Computed values

orthorhombic germanium disulfide [Fdd2] | DD-r²SCANH with spin-orbit coupling | minimum direct energy gap less the fundamental gap with the dielectric-dependent hybrid DD-r²SCANH: 0.07 eV